DFT results

We ran DFT (r2SCAN) on the (100) surface of cubic hafnium ditelluride (HfTe2) (space group Fd-3m, No. 227) (remark: on (100), nearest to Hf and Te) and found that its EFS(H2 dissociation, adjacent fragments, r²SCAN) is 0.48 eV.